Calculated properties

According to r2SCAN+U, Mn3Nb6O11 (P-3m1, trigonal) has an electron mass (in the ab plane) of 1.5 m_e and an electron mass (along c) of 1.7 m_e.
At the r2SCAN level, Au2InSn (Pm, monoclinic) shows a field gradient Vzz (In) of -5.50 ×10²¹ V/m², a field gradient's asymmetry (In) of 0.34, a quadrupole coupling size (In) of 103 MHz, a highest NQR line (In) of 16.9 MHz, a field gradient Vzz (Sn) of -4.76 ×10²¹ V/m² and a field gradient's asymmetry (Sn) of 0.43.
According to r2SCAN+rVV10, Ba2CuS3 (Immm) has a states at the Fermi level of 0.11 per eV per atom.
According to r2SCAN+rVV10, MnIn2SeS3 (P1, triclinic) has a mean Bader basin volume (Mn) of 14.5 Å³, a mean Bader basin volume (In) of 19.2 Å³, a mean Bader basin volume (Se) of 33.3 Å³ and a mean Bader basin volume (S) of 30.3 Å³.